Calculations on a Zn atom (bonded to 4 O; 3.46 Å from the defect) at an O vacancy (charge +2; the missing O was bonded to 1 In and 2 Ga; nearest metals Ga at 1.9 Å, Ga at 2.0 Å, In at 2.6 Å, In at 3.0 Å and Zn at 3.5 Å) in amorphous InGaZnO4 of low density (5.24 g/cm³) with r2SCAN (remark: such values missed their lab check; a learned potential made the glass) yield a C_Q (e²qQ/h) of ⁶⁷Zn of -41.9 MHz and an EFG asymmetry parameter η of 0.40.